Computed values

## Ti<sub>4</sub>B<sub>2</sub>N in R-3m
DFT-r2SCAN results
formation enthalpy: -1.06 eV atom⁻¹